1. trigonal CoNiRuSi6 (P3m1), -1.5% biaxial strain parallel to (0001): r²SCAN density of states within about 0.2 eV of the Fermi energy 0.362 states/eV per atom
2. face-centered cubic palladium, -3% biaxial strain parallel to (001): PW91 density of states within about 0.2 eV of the Fermi energy 2.093 states/eV per atom, average v_F 2.884 10⁵ m/s, strain energy 12.14 meV per atom, average in-plane normal stress (+ tensile, − compressive) -4.634 GPa
3. RuSi (P-6m2): PBEsol density of states within about 0.2 eV of the Fermi energy 0.574 states/eV per atom, average v_F 6.528 10⁵ m/s
4. cubic titanium (Im-3m), pressurized to 20 GPa: PBEsol density of states within about 0.2 eV of the Fermi energy 1.718 states/eV per atom, average v_F 3.696 10⁵ m/s
5. W (Im-3m): AM05 density of states within about 0.2 eV of the Fermi energy 0.451 states/eV per atom, average v_F 8.265 10⁵ m/s
6. orthorhombic AuNi3 (Imm2), +1.5% biaxial strain parallel to (010): LDA density of states within about 0.2 eV of the Fermi energy 1.802 states/eV per atom, average v_F 1.633 10⁵ m/s, spin polarisation of the electronic states near the Fermi level -76.28 %, maximum local spin moment 0.536 Bohr magnetons
7. tetragonal CoFe2Ni2Pt5 (P4mm), +1% biaxial strain parallel to (100): PBE density of states within about 0.2 eV of the Fermi energy 1.090 states/eV per atom, spin polarisation of the electronic states near the Fermi level -52.24 %, maximum local spin moment 2.987 Bohr magnetons, strain energy 3.286 meV per atom, average in-plane normal stress (+ tensile, − compressive) 3.894 GPa
8. orthorhombic Ge4VZr (F222): WC (remark: doubtful: the k-mesh, or the interpolation on it, may be too coarse) density of states within about 0.2 eV of the Fermi energy 0.403 states/eV per atom
9. tetragonal MnNd2O4 (I4/mmm): PBE (remark: doubtful) density of states within about 0.2 eV of the Fermi energy 0.568 states/eV per atom, spin polarisation of the electronic states near the Fermi level 45.13 %
10. tetragonal Ag2Si2Sr (I4/mmm), +3% biaxial strain parallel to (001): RPBE density of states within about 0.2 eV of the Fermi energy 0.324 states/eV per atom
11. monoclinic CoCuNi (C2), -4.5% biaxial strain parallel to (010): PBEsol density of states within about 0.2 eV of the Fermi energy 1.134 states/eV per atom, spin polarisation of the electronic states near the Fermi level -71.92 %, maximum local spin moment 1.566 Bohr magnetons, average in-plane normal stress (+ tensile, − compressive) -18.00 GPa
12. rhombohedral Ca2Cd3Si (R-3m): r²SCAN density of states within about 0.2 eV of the Fermi energy 0.430 states/eV per atom
13. orthorhombic AsGa3N2 (Imm2), applied [100]–[010] shear of +2.25%: PBE density of states within about 0.2 eV of the Fermi energy 0.048 states/eV per atom, strain energy 1.037 meV per atom, shear stress τ 0.984 GPa
14. SSe7Sn2Zr2, sheet, +2.4% in-plane uniaxial strain perpendicular to the shortest lattice vector: PBEsol density of states within about 0.2 eV of the Fermi energy 0.183 states/eV per atom, strain energy 3.019 meV per atom, uniaxial membrane stress (negative in compression) 1.109 N/m
15. monoclinic B8FeRe (C2/m), keeping the CrFeB8 lattice: PBE density of states within about 0.2 eV of the Fermi energy 0.239 states/eV per atom
16. monoclinic Ge4Ni3Pd (Pm), -1.6% biaxial strain parallel to (010): PBEsol density of states within about 0.2 eV of the Fermi energy 0.286 states/eV per atom, strain energy 3.300 meV per atom, average in-plane normal stress (+ tensile, − compressive) -2.449 GPa
17. tetragonal HfNi2Si2 (I4/mmm), -1% biaxial strain parallel to (001): PBE density of states within about 0.2 eV of the Fermi energy 0.556 states/eV per atom
18. trigonal CrMo3N4 (P-3m1), uniaxially strained by -1.6% along [1-100]: PBE+rVV10L density of states within about 0.2 eV of the Fermi energy 0.569 states/eV per atom
19. orthorhombic nickel diantimonide (Pnnm), -1.6% biaxial strain parallel to (010): PBEsol density of states within about 0.2 eV of the Fermi energy 0.409 states/eV per atom, strain energy 6.813 meV per atom, average in-plane normal stress (+ tensile, − compressive) -3.319 GPa
20. trigonal AlAs2B (P-3m1): optB88-vdW density of states within about 0.2 eV of the Fermi energy 0.398 states/eV per atom, average v_F 8.494 10⁵ m/s
21. Ni3Ga (Pm-3m): rSCAN density of states within about 0.2 eV of the Fermi energy 0.596 states/eV per atom, average v_F 2.980 10⁵ m/s, spin polarisation of the electronic states near the Fermi level -61.91 %, maximum local spin moment 0.391 Bohr magnetons
22. cubic hafnium phosphide (Fm-3m): PBE density of states within about 0.2 eV of the Fermi energy 0.420 states/eV per atom, average v_F 8.760 10⁵ m/s, G_VRH 80.01 GPa, VRH-averaged elastic modulus E 203.3 GPa, elastic modulus C11 366.5 GPa, elastic modulus C12 37.87 GPa
23. PdAuSn2 (P-3m1): rSCAN density of states within about 0.2 eV of the Fermi energy 0.350 states/eV per atom, average v_F 9.667 10⁵ m/s
24. Hf2TiMoSi4 (Pm), +2% biaxial strain in the (001) plane: WC density of states within about 0.2 eV of the Fermi energy 0.602 states/eV per atom
25. trigonal AsClCrMn (P3m1), pressurized to 4 GPa: PBEsol density of states within about 0.2 eV of the Fermi energy 0.514 states/eV per atom, average v_F 2.252 10⁵ m/s, spin polarisation of the electronic states near the Fermi level -47.28 %, maximum local spin moment 3.480 Bohr magnetons
26. tetragonal Al2CuRh (P4mm): PBEsol density of states within about 0.2 eV of the Fermi energy 0.425 states/eV per atom, average v_F 4.845 10⁵ m/s
27. monoclinic CCrMo3N3 (Pm): PBE density of states within about 0.2 eV of the Fermi energy 0.560 states/eV per atom
28. tetragonal KLaSe6Ti2 (P4/mmm), keeping the KLaHf2Se6 lattice: r²SCAN density of states within about 0.2 eV of the Fermi energy 0.289 states/eV per atom
29. TiNb2Mo5 (Cm): PBE density of states within about 0.2 eV of the Fermi energy 0.693 states/eV per atom
30. TiSi3C4 (Pm), at 3 GPa: PBE density of states within about 0.2 eV of the Fermi energy 0.289 states/eV per atom
31. TiNbB4 (P6/mmm): WC density of states within about 0.2 eV of the Fermi energy 0.239 states/eV per atom
32. cubic zirconium diselenide (Fm-3m): LDA (remark: doubtful) density of states within about 0.2 eV of the Fermi energy 0.540 states/eV per atom